First-principles data

monoclinic C₁₃H₂₂O₂ (P2₁)
functional: r2SCAN+rVV10 shifted to the HSE06 gap
direct optical absorption onset E_onset at 1 μm⁻¹: 6.06 eV
calculated absorption edge offset above E_g: 0.00 eV
direct optical absorption onset E_onset at 10 μm⁻¹: 6.40 eV
α at 589 nm (direct transitions only): 0.00 per μm
limiting efficiency of a 0.5-micrometre-thick solar cell based on the direct absorption spectrum: 0.0 %

rhombohedral TaNbAuC (R3m)
functional: r2SCAN
mean Bader atomic volume of tantalum: 12.7 Å3
mean Bader atomic volume of niobium: 13.6 Å3
mean Bader atomic volume of gold: 22.1 Å3
mean Bader atomic volume of carbon: 11.0 Å3

tetragonal CuZnRhF₆ (P4₂nm)
functional: r2SCAN
conduction-band effective mass: 2.10 m₀

Y3Pd2Ge4 (C2/m)
functional: r2SCAN
Y 4d PDOS per atom integrated over occupied states: 1.9
DOS-weighted average of E − E_F over occupied Y 4d states: -2.42 eV
Pd 4d PDOS per atom integrated over occupied states: 9.3
DOS-weighted average of E − E_F over occupied Pd 4d states: -3.56 eV
Ge 4s PDOS per atom integrated over occupied states: 1.3
DOS-weighted average of E − E_F over occupied Ge 4s states: -8.90 eV

monoclinic CaCuMnTe₃ (P2₁/m)
functional: r2SCAN+rVV10
mean Bader atomic volume of calcium: 14.6 Å3
mean Bader atomic volume of copper: 14.6 Å3
mean Bader atomic volume of manganese: 13.2 Å3
mean Bader atomic volume of tellurium: 36.8 Å3

Gd6Ni2Sn (Immm)
functional: r2SCAN
Sn 5s PDOS per atom integrated over occupied states: 1.4
DOS-weighted average of E − E_F over occupied Sn 5s states: -7.65 eV
Sn 5p PDOS per atom integrated over occupied states: 3.0
DOS-weighted average of E − E_F over occupied Sn 5p states: -2.26 eV

Sr2Rh2Zn (Immm)
functional: r2SCAN
Drude plasma frequency: 3.70 eV
rms band velocity at the Fermi level: 5.38 ×10⁵ m/s
interconnect figure of merit ρλ: 20.2 ×10⁻¹⁶ Ω m²
minimum plasma frequency: 2.94 eV
ħω_p (max): 4.07 eV
resistivity × MFP along the best axis: 17.1 ×10⁻¹⁶ Ω m²

triclinic In₃Ga₄Sn₂ (P-1)
functional: r2SCAN
second-order elastic constant C24: 1.7 GPa
second-order elastic constant C25: 2.5 GPa
second-order elastic constant C26: 0.8 GPa
second-order elastic constant C34: 0.2 GPa
second-order elastic constant C35: -1.3 GPa
second-order elastic constant C36: -1.7 GPa

tetragonal Sc₂Rh₄ZnAl (P4/mmm)
functional: r2SCAN
imaginary part of the dielectric constant due to interband transitions at 3 eV: 12
imaginary part of the dielectric constant due to interband transitions at 5 eV: 14

orthorhombic Na₂BaAl₄Si₄O₁₆ (Iba2)
functional: r2SCAN shifted to the HSE06 gap
long-wavelength index of refraction: 1.55
high-frequency dielectric constant ε_∞: 2.41
589 nm refractive index: 1.56
long-wavelength Δn: 0.005
birefringence (λ = 589 nm): 0.005
Abbe no.: 75
measured: Na2BaAl4Si4O16 (banalsite, Ibam): refractive index = 1.5695 (at 589 nm, least principal value, natural mineral, near-ideal composition)

monoclinic Zr₄AsTe₅ (C2/m)
functional: r2SCAN+rVV10
shear modulus G: 38.5 GPa
Young's modulus: 94.3 GPa
lateral contraction ratio ν: 0.23
volumetric mass density: 6.57 g/cm^3
bulk modulus: 57.3 GPa
universal elastic anisotropy index: 0.46

rhombohedral Sr₄Ce₃PuN₈ (R-3m)
functional: HSE06
calculated band gap: 1.5 eV

LaMnRuAs2 (I-4m2)
functional: r2SCAN
Drude plasma frequency: 2.45 eV
rms band velocity at the Fermi level: 3.24 ×10⁵ m/s
interconnect figure of merit ρλ: 28.7 ×10⁻¹⁶ Ω m²
minimum plasma frequency: 2.02 eV
ħω_p (max): 2.64 eV
resistivity × MFP along the best axis: 25.0 ×10⁻¹⁶ Ω m²

monoclinic C₄H₁₆Cd₂O₁₅S (C2/c)
functional: r2SCAN+rVV10
Cd 4d PDOS per atom integrated over occupied states: 10
occupied Cd 4d band center relative to the valence band maximum: -5.61 eV
H 1s PDOS per atom integrated over occupied states: 0.4
occupied H 1s band center relative to the valence band maximum: -6.00 eV
C 2p PDOS per atom integrated over occupied states: 2.2
occupied C 2p band center relative to the valence band maximum: -5.02 eV

hexagonal yttrium indium oxide (P6₃cm)
functional: r2SCAN shifted to the HSE06 gap
long-wavelength index of refraction: 1.94
high-frequency dielectric constant ε_∞: 3.77
589 nm refractive index: 1.99
long-wavelength Δn: 0.014
birefringence (λ = 589 nm): 0.018
Abbe no.: 29

monoclinic Ca₈Pd₂Bi (C2/m)
functional: r2SCAN
Drude plasma frequency: 2.23 eV
rms band velocity at the Fermi level: 3.27 ×10⁵ m/s
interconnect figure of merit ρλ: 35.3 ×10⁻¹⁶ Ω m²
minimum plasma frequency: 2.15 eV
ħω_p (max): 2.33 eV
resistivity × MFP along the best axis: 31.9 ×10⁻¹⁶ Ω m²